DFT-HSE06 gives Nb2FeO6 (space group C2/m, monoclinic) an average nearest-neighbor distance around Nb (CN = 4) of 1.891 Å.